[LAK] 4H hexagonal Ag, at the r2SCAN equilibrium geometry: Fermi velocity averaged over the Fermi surface = 15.0 ×10⁵ m/s
[r2SCAN + SOC] Nb5Ge3 (niobium germanide) (I4/mcm), at the r2SCAN equilibrium geometry: Fermi velocity averaged over the Fermi surface = 3.38 ×10⁵ m/s
[HSE06 hybrid DFT] Mo5Ge3 (molybdenum germanide) (I4/mcm), at the r2SCAN equilibrium geometry: Fermi velocity averaged over the Fermi surface = 4.10 ×10⁵ m/s
[LAK] Sc-Ag-Sn compound ScAgSn (P-62m), at the r2SCAN equilibrium geometry: Fermi velocity averaged over the Fermi surface = 3.74 ×10⁵ m/s